Calculated properties

According to DFT-HSE06, tetragonal Mg2AgRbSb2 [P4mm] (remark: doubtful: it includes the strain energy of another functional's geometry) has an E_mix (ref. RbMgSb and AgMgSb, both P4/nmm) of 29.47 meV/atom.